DFT results

- Bi4O9Sr3 (P1): r2SCAN+rVV10 ρ_calc 7.01 g/cm³, ΔE vs. competing phases 31 meV/atom, cohesive energy 4.63 eV atom⁻¹
- BCs3S3 (R-3c): r2SCAN ρ_calc 3.20 g/cm³, ΔE vs. competing phases 39 meV/atom, cohesive energy 3.65 eV atom⁻¹
- ordered Hf0.2Zr0.8N (I4/m): r2SCAN ρ_calc 8.51 g/cm³, ΔE vs. competing phases 30 meV/atom, cohesive energy 7.24 eV atom⁻¹, DOS at E_F 0.32 per eV per atom
- Cs8PdI6 (I4/mmm): r2SCAN+rVV10 ρ_calc 4.37 g/cm³, ΔE vs. competing phases 49 meV/atom, cohesive energy 2.69 eV atom⁻¹
- AuBaCu (P63/mmc): r2SCAN ρ_calc 8.31 g/cm³, ΔE vs. competing phases 58 meV/atom, cohesive energy 3.59 eV atom⁻¹, DOS at E_F 0.36 per eV per atom
- La3Sb2Se3 (P4/nmm): PBEsol ρ_calc 6.83 g/cm³, ΔE vs. competing phases 6 meV/atom, DOS at E_F 0.25 per eV per atom
- AgAu2Ga3O15Sc6 (Cmc21): r2SCAN ρ_calc 6.12 g/cm³, ΔE vs. competing phases 13 meV/atom, cohesive energy 5.86 eV atom⁻¹
- AlO48W12Y11 (Cm): r2SCAN+U ρ_calc 7.09 g/cm³, ΔE vs. competing phases 86 meV/atom
- Be2Co5FeTa2 (P4/mbm): r2SCAN ρ_calc 10.74 g/cm³, ΔE vs. competing phases 14 meV/atom, cohesive energy 5.40 eV atom⁻¹, DOS at E_F 0.35 per eV per atom
- C2MgN4Zn (I212121): r2SCAN+rVV10 ρ_calc 2.68 g/cm³, ΔE vs. competing phases 58 meV/atom, cohesive energy 5.18 eV atom⁻¹
- InGaI3 (P21/m): r2SCAN+rVV10 ρ_calc 4.88 g/cm³, cohesive energy 2.48 eV atom⁻¹
- BeCaS6Si2 (P4/nbm): r2SCAN+rVV10 ρ_calc 2.34 g/cm³, ΔE vs. competing phases 29 meV/atom, cohesive energy 4.60 eV atom⁻¹
- CsMg8NaSb2Te6 (P-3m1): optB86b-vdW ρ_calc 3.77 g/cm³, ΔE vs. competing phases 30 meV/atom
- Tl3VO4 (Imm2): r2SCAN ρ_calc 7.68 g/cm³, ΔE vs. competing phases 7 meV/atom, cohesive energy 4.46 eV atom⁻¹
- Cd2MgPd (I4/mmm): r2SCAN ρ_calc 8.20 g/cm³, ΔE vs. competing phases 10 meV/atom, cohesive energy 2.35 eV atom⁻¹, DOS at E_F 0.23 per eV per atom
- Cu2IrZn5 (P4/mmm): r2SCAN ρ_calc 10.28 g/cm³, ΔE vs. competing phases 40 meV/atom, cohesive energy 2.95 eV atom⁻¹, DOS at E_F 0.34 per eV per atom
- S2Si (P42/nmc): r2SCAN ρ_calc 2.33 g/cm³, ΔE vs. competing phases 75 meV/atom, cohesive energy 4.21 eV atom⁻¹ [experimental value: S2Si (Ibam): density 2020 kg/m³ (298 K), cohesive energy 4.21 eV per atom (heats of formation)]
- Si11Y16Zn (P-4): r2SCAN ρ_calc 4.37 g/cm³, ΔE vs. competing phases 34 meV/atom, cohesive energy 5.01 eV atom⁻¹, DOS at E_F 0.17 per eV per atom
- Al3Cr4TiO12 (R3): r2SCAN ρ_calc 4.70 g/cm³, cohesive energy 5.99 eV atom⁻¹
- Cu2PtAl (I-4m2): r2SCAN+rVV10 ρ_calc 11.27 g/cm³, ΔE vs. competing phases 46 meV/atom, cohesive energy 5.03 eV atom⁻¹, DOS at E_F 0.31 per eV per atom
- As3Cs20F8ReS16 (Amm2): r2SCAN ρ_calc 3.54 g/cm³, ΔE vs. competing phases 61 meV/atom, cohesive energy 3.37 eV atom⁻¹
- Al2Ga6HfTi2Zn (Pmmm): r2SCAN ρ_calc 7.19 g/cm³, ΔE vs. competing phases 61 meV/atom, cohesive energy 3.82 eV atom⁻¹, DOS at E_F 0.40 per eV per atom
- CaCu3Ga (I4mm): PBEsol ρ_calc 6.01 g/cm³, ΔE vs. competing phases 100 meV/atom, DOS at E_F 0.44 per eV per atom
- LiLuO2 (I41/amd): r2SCAN ρ_calc 7.45 g/cm³, ΔE vs. competing phases 8 meV/atom, cohesive energy 6.03 eV atom⁻¹